Simulation summary

- monoclinic Al₂CaO₆Si (space group Cc), at 300 K: DFT-r2SCAN cubic forces at classical thermal displacements percent of harmonic 13, four phonon percent of heat carrying phonons scattering 4, tunnelling percent of conductivity 7
- orthorhombic AsMgPSr₂ (space group Cmc2₁), holes: r²SCAN + SOC Seebeck coefficient at 300 K (doping 1e+18 per cm³) 474 μV/K, Seebeck coefficient at 300 K (doping 1e+19 per cm³) 280 μV/K, Seebeck coefficient at 300 K (doping 1e+20 per cm³) 118 μV/K, Seebeck coefficient at 300 K (doping 1e+21 per cm³) 41 μV/K
- orthorhombic CdMgSe₂ (space group Pmc2₁): r²SCAN+rVV10 and r²SCAN strongest Raman line 80 cm-1, strongest Raman line percent of area 29, strongest Raman line efficiency 99 ×10⁻⁹ per cm per sr, total Raman efficiency 340 ×10⁻⁹ per cm per sr, mean electronic permittivity 5.12
- tetragonal MnSnTe₄Tl₂ (space group I4̄2m): DFT-HSE06 electronic permittivity 10.9, refractive index 3.30, birefringence 0.114, reflectance below the gap 0.287, electronic polarisability 47.0 Å³ per formula unit